First-principles data

compound & symmetry & method & result \\
\hline
Lu2InS & R-3m & r²SCAN+rVV10 & density of states within about 0.2 eV of the Fermi level 0.392 states/eV per atom; mean Fermi velocity 5.594 10⁵ m/s \\
intermetallic Ag3Al & Imm2, #44 & PBEsol & theoretical band gap 0.0 eV \\